formula, case, functional, remark, off-centre displacement of the Ce atom at charge -1 [Å]
β-N4Si3, Ce_Si defect, DD-RSH-CAM, this charge state isn't settled, 2.19